Simulation summary

gaseous Hf(NMe2)(OH), name: (dimethylamido)(hydroxo)hafnium
functional: ωB97X-D3(BJ)
Hf–N distance: 2.004 angstrom
Hf–O distance: 1.913 angstrom
N–Hf–O interatomic angle: 133 °

third transition state in the aqueous cleavage of the Hf-N bond of Hf(NH2)3-NHHf(NH2)3 (a cluster model of a nitrogen-rich nitride of Hf) by H2O2 (keeping its O-O bond), 3 further explicit waters, etchant at 1 mol/L, a path on which the metal first binds the new group; at this point: Hf-N breaks
functional: B3LYP-D4/C-PCM
length of the Hf–N bond to the leaving group: 3.248 angstrom
magnitude of the imaginary wavenumber: 69 cm⁻¹

gaseous Hf(NEt2), name: (diethylamido)hafnium
functional: ωB97X-D3(BJ)
Hf–N distance: 1.986 angstrom

gaseous Hf(NEtMe)3⁻, singlet, anion of: tris(ethylmethylamido)hafnium
functional: ωB97X-D3(BJ)
remark: more diffuse functions might bind the anion more
Hf–N distance (center to ligand): 2.075 angstrom
smallest N–Hf–N bond angle: 112 °
largest ∠N–Hf–N: 126 °

gas-phase reaction HfCl4 + Si(NH2)(OSiH3)3 → Hf(NH2)Cl3 + SiCl(OSiH3)3, second reactant: a molecular model of an amino group on oxide; surface modeled: silicon oxynitride
functional: ωB97X-D3(BJ)
d(Hf–N) of the new bond in the first product: 2.00 angstrom
Mayer bond order between the newly bonded Hf and N atoms in the first product: 1.21
partial atomic charge (Hirshfeld) on Hf in product 1: 0.70 e
r(Si–Cl) for the bond formed in the second product: 2.06 angstrom
Si–Cl Mayer bond order in the second product (new bond): 1.12
q(Si) (Hirshfeld, reaction site, second product): 0.57 e

gas-phase reaction Hf(MeCp)2(CH3)2 + Si(NH2)4 → Hf(MeCp)2(CH3)(NH2) + Si(CH3)(NH2)3, second reactant: a molecular model of an amino group; surface modeled: silicon nitride
functional: ωB97X-D3(BJ)
d(Hf–N) of the new bond in the first product: 2.06 angstrom
Mayer bond order between the newly bonded Hf and N atoms in the first product: 1.17
partial atomic charge (Hirshfeld) on Hf in product 1: 0.53 e
r(Si–C) for the bond formed in the second product: 1.87 angstrom
Si–C Mayer bond order in the second product (new bond): 1.12
Hirshfeld atomic charge of Si in the second reaction product: 0.45 e

product complex of the gas-phase reaction Hf(N(CH3)2)3Cp + SiH3OH → Hf(N(CH3)2)2(OSiH3)Cp + HN(CH3)2, singlet; second reactant: a molecular model of a lone silanol, in its smallest model; surface modeled: silica
functional: ωB97X-D3(BJ)
length of the Hf–N bond that is cleaved in the reaction: 2.52 angstrom
MBO(Hf–N) for the bond broken during the reaction: 0.29
length of the H–O bond that is cleaved in the reaction: 2.58 angstrom
MBO(H–O) for the bond broken during the reaction: 0.00
Hf–O distance (bond formed in the reaction): 2.04 angstrom
hafnium-oxygen bond order from Mayer analysis for the bond that the reaction forms: 0.77

the transition state of the gas-phase reaction Hf(N(CH3)2)4 + Si(NH2)4 → Hf(NHSi(NH2)3)(N(CH3)2)3 + HN(CH3)2, singlet path; second reactant: a molecular model of an amino group; surface modeled: silicon nitride
functional: ωB97X-D3(BJ)
remark: another of the model's groups binds in the highest saddle, which may lie too low
breaking Hf–N bond length: 2.33 angstrom
Hf–N Mayer BO (bond being broken): 0.52
breaking H–N bond length: 1.21 angstrom
H–N Mayer BO (bond being broken): 0.52
forming Hf–N bond length: 2.41 angstrom
Mayer bond order (MBO) of the Hf–N bond being formed: 0.40

gaseous Hf(NEt2)4
functional: PBE0-D3(BJ)
d(Hf-N), centre to ligand: 2.042 angstrom
IAO atomic charge at the Hf center: 1.33 e
Q_Bader of the central Hf: 2.45 e

gaseous Hf(NMe2)2(NEtMe)⁺, singlet, cation of: bis(dimethylamido)(ethylmethylamido)hafnium
functional: ωB97X-D3(BJ)
Hf–N distance (center to ligand): 1.982 angstrom
smallest N–Hf–N bond angle: 111 °
largest ∠N–Hf–N: 112 °

gaseous Hf(NHMe)(OMe)3⁺, doublet, cation of: trimethoxo(methylamido)hafnium
functional: ωB97X-D3(BJ)
Hf–N distance: 2.267 angstrom
Hf–O distance (center to ligand): 1.897 angstrom
min ∠N-Hf-O: 102 °
maximum N–Hf–O valence angle: 104 °
smallest O–Hf–O bond angle: 114 °
largest ∠O–Hf–O: 116 °

gas-phase reaction HfCl4 + cyclo[NHSiH2NHSiH2] → Hf(cyclo[NSiH2NHSiH2])Cl3 + HCl, second reactant: a molecular model of a silazane ring of two Si; surface modeled: silicon nitride
functional: ωB97X-D3(BJ)
d(Hf–N) of the new bond in the first product: 1.97 angstrom
Mayer bond order between the newly bonded Hf and N atoms in the first product: 1.16
partial atomic charge (Hirshfeld) on Hf in product 1: 0.70 e
r(H–Cl) for the bond formed in the second product: 1.28 angstrom
H–Cl Mayer bond order in the second product (new bond): 0.99

the product complex of the gas-phase reaction Hf(N(CH3)2)3Cp + SiH3NHSiH3 → Hf(N(SiH3)2)(N(CH3)2)2Cp + HN(CH3)2, singlet; second reactant: a molecular model of an imide bridge; surface modeled: silicon nitride
functional: ωB97X-D3(BJ)
length of the Hf–N bond that is cleaved in the reaction: 2.56 angstrom
MBO(Hf–N) for the bond broken during the reaction: 0.28
length of the H–N bond that is cleaved in the reaction: 2.82 angstrom
MBO(H–N) for the bond broken during the reaction: 0.00
Hf–N distance (bond formed in the reaction): 2.16 angstrom
hafnium-nitrogen bond order from Mayer analysis for the bond that the reaction forms: 0.78

fifth transition state in the aqueous cleavage of the Hf-N bond of Hf(NH2)3-NHHf(NH2)3 (a cluster model of a nitrogen-rich nitride of Hf) by H3PO4, 3 further explicit waters, etchant at 1 mol/L, a path on which the metal first binds the new group; at this point: Hf-N breaks
functional: B3LYP-D4/C-PCM
length of the Hf–N bond to the leaving group: 3.520 angstrom
magnitude of the imaginary wavenumber: 58 cm⁻¹